Calculated properties

DFT (LDA) gives Hf0.5Zr0.5O2:Ca (Pca2₁, 3.12% cation-site substitution, 1.56% of O sites vacant for charge balance) (single-domain (111) epitaxial film at +3% in-plane biaxial strain, single Zr16Hf15CaO63 SQS, 1 ∥ long axis, 3 ∥ polarization defined relative to the fluorite phase) (remark: not checked against measurements) an out-of-plane d33,f of a substrate-clamped film of 2.54 pm/V.
PBEsol on HSE06 geometries gives a Zn atom occupying a Ga lattice site in beta-Ga2O3 (space group No. 12) (charge +1, spin 1, on the Ga site with 4 O at a mean 1.84 Å, about Cs symmetry, nucleus: Ga with 4 O at 1.82 to 1.87 Å, 3.22 Å from the atom with the most spin, mean of 2 alike) (remark: the isotropic part lacks core polarization) a gallium-69 contact hyperfine constant of -14.4 MHz and a b(⁶⁹Ga) (axial hf term, A∥ = a + 2b) of 0.40 MHz.
DFT-r2SCAN gives an O vacancy near the interface of amorphous SiO2 on amorphous InGaZnO4 (model 2) (6.4 Å into the amorphous InGaZnO4 from interface 2, total charge 0, reaction: the O vacancy + H2 → 2 H on its cations) (remark: one path at one site in one model; only H's modes are counted; not checked against measurements) a ΔZPE of the forward barrier for H of -0.116 eV, a zero-point correction to the forward migration or reaction barrier for ²H of -0.082 eV, a ZPE correction to the reverse activation energy (H) of -0.115 eV, a ΔZPE‡_rev (D) of -0.081 eV, a ZPE(final state) − ZPE(initial state), H isotope of -0.001 eV and a ΔE_ZPE (reaction, D) of -0.001 eV.
r2SCAN-D4//ωB97X-D3(BJ) predicts that the gas-phase dissociation Sn(NMe2)4 → Sn(NMe2)3 + NMe2 (remark: not checked against measurements) has a BDE(0 K) of 1.87 eV.
r2SCAN+rVV10 on r2SCAN geometries gives the recoil ejection of O from the surface of bare wurtzite ZnO(10-10) (T = 0 K, cell area A = 1.34 nm², outward recoil ⊥ surface, outermost O bound to 3 substrate Zn atoms) (remark: not checked against measurements) an E_removal (neutral O to infinite separation, unrelaxed) of 6.32 eV.
r2SCAN-D4//ωB97X-D3(BJ) gives the gas-phase dissociative ionization e⁻ + Ru(CO)2(PMe3) → Ru(CO)(PMe3) + CO⁺ + 2 e⁻ (remark: not checked against measurements; a ground state's spin is unsure) a 0 K thermochemical limit for the reaction of 15.94 eV.
r2SCAN-D4//ωB97X-D3(BJ) predicts that the gas-phase dissociative ionization e⁻ + RuCp(SiH3)(CO) → Ru(SiH3)(CO) + Cp⁺ + 2 e⁻ (remark: not checked against measurements) has a 0 K thermochemical limit for the reaction of 12.32 eV.
r2SCAN+rVV10 gives Ta_Mo–H_ad complex in free-standing monolayer 2H-MoS2 (remark: the same atoms are lower as another defect; not checked against measurements) a formation energy when neutral (from bcc Ta, H2 gas and bcc Mo) of -0.23 eV.
DFT-HSE06 gives wurtzite GaN co-doped with Sr (12.5% of cation sites) and Hf (12.5% of cation sites) (stress-free, Ga36Sr6Hf6N48 SQS supercell, one configuration, monodomain) (remark: not checked against measurements) an elastic constant C11 of 256 GPa, an elastic constant C12 of 120 GPa, an elastic constant C13 of 102 GPa, an elastic constant C33 of 257 GPa and an elastic constant C44 of 70 GPa.
DFT-PBEsol predicts that B-doped wurtzite Al0.67Sc0.33N with B on 16.7% of cation sites (film orientation (0001), +2% biaxial strain, Al24Sc16B8N48 simulation cell, one quasi-random structure) (remark: the same calculation in r2SCAN+rVV10 missed its lab check) has a kt² of 26.9 %.
CCSD(T)//ωB97X-D3(BJ) gives dissociative ionization of gaseous MoO(NH2)2 into Mo(NH2)2 + O⁺ + 2 e⁻ by electron impact (remark: not checked against measurements; a large triples correction; a ground state's spin is unsure) a 0 K thermochemical limit for the reaction of 20.23 eV.
RPBE at r2SCAN's lattice predicts that a N atom occupying an O lattice site next to a Sr atom occupying a Hf lattice site in monoclinic HfO2 (space group No. 14) (charge +3, at a 3-fold site of O, C1 symmetry, local vibrational mode: the highest of 2, mainly a stretch of O-N) (remark: its lab check passed, but had no case like this) has a harmonic vibrational frequency of 1279 1/cm.
optB88-vdW//rev-vdW-DF2 predicts that the reaction IrCl(CO)3* + SiCl3* → Ir(CO)3* + SiCl4* on Si-terminated IrSi(011) (axes b < a < c) (remark: this method puts whole depositions too far uphill) has a reaction energy E_rxn, non-interacting separate adsorbates of 0.87 eV.
r2SCAN+rVV10//rev-vdW-DF2 gives the reaction CH3CH* → CH2CH* + H* on Mo/Si-terminated tetragonal MoSi2(110) (remark: not checked against measurements) a reaction energy E_rxn, non-interacting separate adsorbates of 0.26 eV.
ωB97M(2)//PBE0-D3(BJ) predicts that the gas-phase reaction As(OMe)3 → AsH(OMe)2 + HCHO (remark: not checked against measurements) has a ΔH‡ (298 K), one step of 225.8 kJ mol⁻¹.
PBEsol ΔSCF on HSE06 geometries gives an O atom (bonded to 2 Si at 1.61 to 1.71 Å with an angle of 130°; 2.7 Å from the defect's centre; 1.4 Å into the amorphous SiO2 from the interface) at interstitial H (charge -1; at the interface) in a stack of SiO2 on Si0.75Ge0.25(110) strained to Si (remark: atoms' shifts narrowly missed their lab check; one small model of the interface) a change in the same atom's O 1s binding energy on introducing the defect of -0.65 eV, an initial-state term of ΔE_B(O 1s) relative to the same atom in the defect-free model of -0.76 eV and a final-state (screening) contribution to the O 1s binding energy shift relative to the same atom in the defect-free structure of 0.11 eV.